First-principles data

Cr3CoY4O12 in P-1; r²SCAN+U; formation energy -3.1 eV per atom
Ti5Ge2As2 in Cmce; r2SCAN meta-GGA; plasma frequency 1.84 eV; rms Fermi velocity 2.50 ×10⁵ m/s; resistivity times mean free path 39.0 ×10⁻¹⁶ Ω m²; lowest plasma frequency 1.70 eV; highest plasma frequency 1.92 eV; resistivity times mean free path along best axis 35.3 ×10⁻¹⁶ Ω m²
HgC2NH8Br3 in P21/m; r²SCAN+rVV10 shifted to the HSE06 gap; refractive index at 589 nm (along b) 1.81; refractive index at 589 nm (nearly perpendicular to the bc plane) 1.87; refractive index at 589 nm (at 6° from c) 1.96
Rh2La3CaSi6 in P6/mmm; r2SCAN meta-GGA; permittivity at 633 nm (ε1) 6.1; permittivity at 633 nm (ε2) 14